Computed values

With N12, we obtain for monoclinic Na2TlInBr4 (space group P2/m) (uniaxially strained by -1.5% along [100]) a volume per atom of 31.2 Å³ per atom.
With GFN1-xTB (tight binding), we obtain for rhombohedral Pb4SnSe2Te3 (space group R3m) ((0001) plane strained biaxially by -3%) a volume per atom of 27.0 Å³ per atom.
Calculations on trigonal NbWSSe3 (space group P3m1) ((0001) plane strained biaxially by +1.6%) with BEEF-vdW yield a volume per atom of 22.9 Å³ per atom.
With OFR2, we obtain for monoclinic Co2NiSi3P6 (space group C2) a volume per atom of 16.4 Å³ per atom.
With N12, we obtain for monoclinic Sc2AlInO6 (space group P21/c) a volume per atom of 10.4 Å³ per atom.
Calculations on tetragonal GeSi3 (space group P-4m2) (uniaxially strained by +0.8% along [100]) with PET-MAD-S 1.6 (machine-learned potential) yield a volume per atom of 20.8 Å³ per atom.
With GGA-PBEsol, we obtain for orthorhombic NbP2 (space group Immm) a volume per atom of 15.8 Å³ per atom.
With rVV10, we obtain for orthorhombic MgCuZn2O4 (space group Pmm2) a volume per atom of 13.1 Å³ per atom.
With HSE06 hybrid DFT, we obtain for monoclinic BaSrCdTeO6 (space group Cm) a volume per atom of 14.3 Å³ per atom.
With GGA-PBEsol, we obtain for trigonal Ga6N2P3As (space group P3m1) ((0001) plane strained biaxially by +3%) a volume per atom of 18.3 Å³ per atom.
Calculations on triclinic InSb2Te (space group P-1) with GGA-PBEsol yield a volume per atom of 29.3 Å³ per atom.
With GGA-PBEsol, we obtain for wurtzite MgSe (space group P63mc) (+0.75% uniaxial strain along [11-20]) a volume per atom of 26.2 Å³ per atom.
Calculations on monoclinic Y4AsP2Se (space group P2/m) ((001) plane strained biaxially by -0.75%) with r2SCAN meta-GGA yield a volume per atom of 23.3 Å³ per atom.
With AM05, we obtain for tetragonal TiRh2Al3 (space group P4/mmm) a volume per atom of 14.0 Å³ per atom.
With r2SCAN meta-GGA, we obtain for Li2Ag2TiS4 (space group I-42m) a volume per atom of 21.1 Å³ per atom.
With PBEsol+D3, we obtain for trigonal Al3As2Sb (space group P3m1) ((0001) plane strained biaxially by +2%) a volume per atom of 25.7 Å³ per atom.